{"formula": "α-quartz SiO₂(101̄0) with 7.6 vicinal silanols per nm²", "case": "etch step (*O)SiF3 + HF(g) + HF(g) → *OH + HF(g) + SiF4(g) (HF breaking the last Si-O back bond, with a second HF as the proton's relay; once the site has reacted with 2 HF), A_cell = 1.31 nm²", "xc": "r2SCAN+rVV10", "remark": "not checked against measurements", "pre-reaction coadsorption energy of the two molecules (negative values indicate binding) [eV]": -1.24, "E_rxn (non-interacting products minus non-interacting reactants) [eV]": -0.22, "relative energy of the adsorbed product state (separated reactants = 0) [eV]": -0.86, "desorption energy E_des of both gas-phase products [eV]": 0.64}